DFT results

rev-vdW-DF2 run on Nb(110) with one top-layer Nb atom replaced by As (remark: this method missed its lab check on pure metals) finished: substitution energy of As for Nb (As referenced to gas-phase AsH3 minus 3/2 H2, Nb to solid Nb) = -2.73 eV, ΔE_seg (this site minus the equivalent site at 4.6 Å depth) = -0.81 eV
r²SCAN run on polar orthorhombic (Pca21) ZrO2 with Fe on 18.8% of the cation sites and compensating vacancies on 4.69% of the O sites, stress-free, one quasi-random Zr26Fe6O61 cell, single domain, axis 1 the long one and 3 along the polarization as counted from fluorite (remark: not checked against measurements) finished: elastic stiffness C44 = 64 GPa, elastic stiffness C55 = 39 GPa, elastic stiffness C66 = 77 GPa
RPBE run on Ru-for-Si substitution at the Σ11 (113)[1-10] symmetric tilt grain boundary in cubic fluorite-type CoSi2, one impurity atom per 0.94 nm² (remark: not checked against measurements; the solute relaxes over 1 Å off that site) finished: min E_seg vs. substitutional solute in bulk CoSi2 (E_seg < 0: segregation favored) = -1.00 eV
transition-state theory on r²SCAN+rVV10 run on amorphous SiO2 with 4.1×10¹⁴ OH/cm², reaction O-H* + MoCl5 → O-MoCl4* + HCl at a full inhibitor layer of butylphosphonic acid (bound by BuPO3H2 + OH* → PC4H10O3* + H2O; 3.4 per nm²), supercell area 1.45 nm², p_gas = 10 Pa (remark: not checked against measurements; a higher saddle may lie on the way; from a constrained structure, not a true saddle; one patch of a glass that a learned potential made; the slab has a lower form; with estimated vibrations) finished: log10(A / s⁻¹) for the reaction from the adsorbed state at 400 °C = 12.2, log k (base 10, k in s⁻¹) for the surface reaction from the adsorbed state at 400 °C = -9.0
HSE06 on r²SCAN geometries run on amorphous InGaZnO4, Ga atom (bonded to 4 O; to 5 O without the defect; 2.92 Å from the defect) at an O vacancy holding one H (charge -1; as H on metal; the missing O was bonded to 1 Ga and 3 Zn; nearest metals Zn at 1.8 Å, Zn at 1.9 Å, Zn at 2.0 Å, Ga at 3.0 Å and In at 3.3 Å) (remark: such values missed their lab check; a learned potential made the glass; it may ionize in a larger cell; metals trap two of the electrons, and in HSE06 such forms are almost never as stable as charge +1) finished: ⁷¹Ga C_Q = -25.5 MHz
rev-vdW-DF2 run on the reaction SiF2CH3* → SiFCH3* + F* on Si-terminated tetragonal WSi2(112) (remark: this method missed its lab check; no saddle, as the path falls straight to the products) finished: proposed-path barrier height above the adsorbed initial state = 0.28 eV
r²SCAN run on O interstitial in 3:1:2 (In:Ga:Zn) amorphous In-Ga-Zn oxide, -1 charge state, O coordinated to three Zn atoms at 1.89, 1.93 and 1.96 Å (remark: a learned potential made the glass) finished: QTAIM charge of that O atom = -1.03 e
PBEsol ΔSCF on r²SCAN+rVV10 geometries run on fluorine-passivated Si(100)-2×1 surface with a single F on every dimer atom, Cl atom (bonded to Hf; one of 4 alike) of intact adsorbed HfCl4, adsorbate coverage of 0.85 per nm² (remark: its lab check passed, but had no case like this; at best metastable, as a reacted form is lower) finished: Cl 2p3/2 binding energy (referenced to the vacuum level of the adsorbate-free surface, calibrated to one measured line) = 204.99 eV
r²SCAN+rVV10 run on H2Se adsorbed on hydroxylated m-ZrO2(-111), 4.5 bridging OH nm⁻², intact molecule, surface coverage 0.75 nm^-2 (remark: not checked against measurements; at best metastable, as a reacted form is lower in r2SCAN+rVV10) finished: adsorption energy E_ads (negative = exothermic) = -0.68 eV
RPBE//r²SCAN+rVV10 run on bare TiN(100) slab, reaction InCp → C5H4In* + H* (by C-H scission, on the surface's metal atoms; InCp = (cyclopentadienyl)indium), 1.16 nm² surface unit cell (remark: r2SCAN+rVV10 missed its lab check on barriers; its electronic state is in doubt) finished: activation energy from the adsorbed state = 1.69 eV, transition-state energy referenced to the reactants at infinite separation = 1.99 eV
optB88-vdW//rev-vdW-DF2 run on CH3CCH/Mo(321) (remark: the same calculation in rev-vdW-DF2 missed its lab check on binding energies) finished: Gibbs free energy change on adsorption (harmonic) at 200 °C and 10 Pa = -2.29 eV, Gibbs free energy change on adsorption (harmonic) at 300 °C and 10 Pa = -2.03 eV, Gibbs free energy change on adsorption (harmonic) at 400 °C and 10 Pa = -1.76 eV
HSE06-D3//r²SCAN+rVV10 run on OH on clean AlN(10-10), intact molecule, surface coverage 1.08 nm^-2 (remark: not checked against measurements) finished: adsorption energy E_ads (negative = exothermic) = -3.39 eV
PBE0-D3(BJ) run on gaseous MoHCl3 finished: μ = 0.40 D, HOMO level = -7.33 eV, calculated E_LUMO − E_HOMO = 3.93 eV, vibrational zero-point energy = 26.8 kJ/mol, standard absolute molar entropy, 298 K = 354 J/(mol K), harmonic wavenumber of the strongest infrared band = 467 cm-1
ωB97X-D3(BJ) run on gaseous Pd(allyl)⁺, singlet, cation of: (allyl)palladium finished: shortest Pd–C bond length (central atom to ligand) = 2.111 angstrom, largest Pd–C separation between centre and ligand = 2.136 angstrom
CCSD(T)//PBE0-D3(BJ) run on the gas-phase reaction Al(N(CH3)2)2(MeCp) → Al(N(CH3)2)2 + MeCp (remark: not checked against measurements) finished: reaction enthalpy at 298 K = 310.1 kJ/mol
RPBE//rev-vdW-DF2 run on surface-bound CO on aluminum-terminated θ-CuAl2(001) (remark: the same calculation in rev-vdW-DF2 missed its lab check) finished: E_ads (negative if bound) = -0.22 eV, ΔE_form with CH4, H2O and H2 gases as the energy reference = 2.50 eV